First-principles data

P21/c Hf0.5Zr0.5O2 with 6.25% of the cations replaced by Mg, charge-balanced by O vacancies at 3.12% site concentration, epitaxially strained to the (001) plane of the polar phase at +2% biaxial strain, in its own lowest-energy orientation, single Hf15Zr15Mg2O62 SQS
functional: r²SCAN+rVV10
effective coordination number of Mg: 5.7
mean bond length of Mg: 2.109 Å
effective coordination number of Hf: 6.6
mean bond length of Hf: 2.121 Å
effective coordination number of Zr: 6.5
mean bond length of Zr: 2.133 Å

oxygen vacancy in amorphous gallium–zinc oxide (Ga:Zn atomic ratio 5:1), structure 3, 174 atoms per cell, EF = EC, μ = ½E(O2)
functional: HSE06
remark: a learned potential made the glass; not checked against measurements; corrected for the glass's own relaxation
formation energy at the most stable site (charge +2): 3.14 eV

hydroxylated ZrO2(-111) in the monoclinic phase, with 4.5 bridging OH/nm², reaction O-H* + MoCl5 → O-MoCl4* + HCl at a full inhibitor layer of bis(dimethylamino)dimethylsilane (bound by SiMe2(NMe2)2 + H* → SiC4H12N* + C2H7N; 2.3 per nm²), less one molecule per cell,, in-plane cell area 1.33 nm², pressure of the gas 10 Pa
functional: transition-state theory on r²SCAN+rVV10
remark: not checked against measurements; with estimated vibrations
log10 of the net rate per site in s⁻¹, ignoring competing reactions (250 °C): -3.2
log10 of the net rate per site in s⁻¹, ignoring competing reactions (400 °C): 0.6
log10 of the net rate per site in s⁻¹, ignoring competing reactions (550 °C): 2.9

anatase TiO2:Zr (2 Zr_Ti per 8 f.u.), one special quasirandom structure, stress-free, space group P-1
functional: r²SCAN+rVV10
remark: not checked against measurements
mean bond length of Ti: 1.952 Å
effective coordination number of Ti: 5.9
mean bond length of Zr: 2.067 Å
effective coordination number of Zr: 5.9

magnesium-doped wurtzite ZnO (33.3% of cation sites), (0001) monodomain film, in-plane biaxial strain +2%, a single quasi-random Zn32Mg16O48 configuration
functional: r2SCAN
remark: the same calculation in r2SCAN+rVV10 missed its lab check
piezoelectric constant d33,f of a clamped film (along its normal): 12.03 pm/V

amorphous Al2O3 with no terminating surface groups, reaction SiMe3(NMe2) → SiC4H12N* + CH3* (SiMe3(NMe2) = (dimethylamino)trimethylsilane), lateral cell area: 1.11 nm²
functional: HSE06-D3(BJ)//r²SCAN+rVV10
remark: r2SCAN+rVV10 missed its lab check on barriers; one patch of a glass that a learned potential made
activation barrier (from the adsorbed state): 0.93 eV
transition-state energy (relative to the separated reactants): -1.05 eV

aqueous conversion of [Ge(C6H4O2)2(H2O)2] (octahedral, singlet, ligand bound by 4 phenolic O) to [Ge(C6H4O2)(C6H5O2)(OH)(H2O)2] (octahedral, singlet, ligand bound by 3 phenolic O, protonated at phenolic O), balanced by liquid water; ligand, in any protonation state: catecholate
functional: r²SCAN-D4/SMD//B3LYP-D4 with no outer waters
remark: not checked against measurements
standard Gibbs energy change at 25 °C: 18.8 kJ/mol

freestanding (110)-oriented monoclinic HfO2 (P21/c) thin film with a thickness of 8 cation layers, H2O uptake: 5 per 38 Å² per face
functional: PBEsol on r²SCAN+rVV10 geometries
remark: not checked against measurements; some molecules are loosely bound and turn easily; sensitive to the arrangement of H
magnitude of the difference between its faces' vacuum levels: 0.01 eV

bare Si0.5Ge0.5(100), with buckled dimers (p(2×2)), recoil ejection of Si from the surface, kick along the outward normal to the Si atom, which has 2 Si-Ge and 1 Si-Si bonds to the surface and lies 0.90 Å below the highest atom, 1.22 nm² cell at 0 K
functional: PBEsol on r²SCAN geometries
remark: not checked against measurements
frozen-atom removal energy (to take neutral Si far away with every atom frozen): 6.35 eV

isolated H⁰–Mo⁰ atom pair, collision treated classically, repulsive wall only, lowest state found, as a function of relative translational energy
functional: scalar-relativistic PBE0
remark: not checked against measurements
momentum-transfer cross section (at 100 eV): 1.09 Å²
momentum-transfer cross section (at 300 eV): 0.512 Å²
momentum-transfer cross section (at 1000 eV): 0.172 Å²
momentum-transfer cross section (at 3000 eV): 0.0543 Å²

acetone adsorbed on bare RuAl(110), coverage 1.00 per nm², intact
functional: vdW-DF2
remark: the same calculation in r2SCAN+rVV10 missed its lab check
adsorption energy (negative if bound): -0.70 eV

methylated amorphous SiO2 (a model of SiOCH), with 2.8 Si-CH3 and 1.4 OH per nm², reaction O-H* + IiPr → O* and (IiPr·H)* (IiPr = 1,3-diisopropylimidazol-2-ylidene), 1.45 nm² cell
functional: r²SCAN+rVV10
remark: not checked against measurements; one patch of a glass that a learned potential made; the slab may have a lower form
reaction energy (from the separated reactants to the adsorbed products): -1.57 eV